Compound  Space group  Case  experiment  Method  Remark  Result
Cs₃ZnH₅  I4/mcm  B replacing Zn, 1 out of 4  -  PET-OMAD-S (machine-learned potential)  -  substitution energy -0.89 eV
Ni  -  Sb substitutional (SbNi), sublattice concentration 1/27  -  PBEsol+SOC  -  density of states within about 0.4 eV of the Fermi level 1.523 states/eV per atom; largest spin moment on one atom 0.628 μB; largest orbital moment on one atom, in size 0.049 μB
CoPt₃Ni₂Al₅Cd  P1  pair in the far arrangement  -  r²SCAN  not the ground state  shortest distance between the two Cd atoms 4.192 Å
MgZrPdZn(110) surface  F-43m  18.3 Å slab  -  TM  -  density of states within about 0.2 eV of the Fermi level 0.551 states/eV per atom
Fe₅Pt₂Pd₂Ni(110) surface  P4mm  5.6 Å slab  -  HSE12  -  work function 4.53 eV
Ta₂NbWC₃  R3m  neutral Ta antisite on the W site (TaW), 28-atom host supercell, chemical potentials taken from the elemental phases  -  PBEsol  -  formation energy -0.97 eV
RuRhCo₃  Cm  -  -  PET-OMat-S (machine-learned potential)  -  bulk modulus 109 GPa
La₄Ir₄Zn₃Pd  P2/m  -  -  r²SCAN  -  formation energy -0.65 eV per atom
CsK₂InCl₆  R3  neutral In vacancy defect (VIn), 40-atom host supercell, chemical potentials taken from the elemental phases  -  LDA  doubtful: it includes the strain energy of another functional's geometry  formation energy 7.08 eV
MnPd2Au  P4/mmm  neutral H interstitial, 32-atom cell, from the pure elements  -  r²SCAN  -  formation energy 0.21 eV
UPt  Cmcm  -  saturation moment per atom = 0.113 μB (CrB type)  LDA  doubtful: this method may have relaxed the cell to another structure than the given one  magnetic moment 0.25 μB per atom
CaScTiPt₂(100) surface  I-4m2  6.6 Å slab  -  HSE06  -  work function 3.61 eV